When Pt$_{2}$CuAl (#65) is calculated with r2SCAN, the average volume per atom is 13.8 Å³ per atom. We ran PBEsol on KRbMg$_{2}$Ag$_{2}$Te$_{4}$ (#21) and found that its average volume per atom is 30.3 Å³ per atom.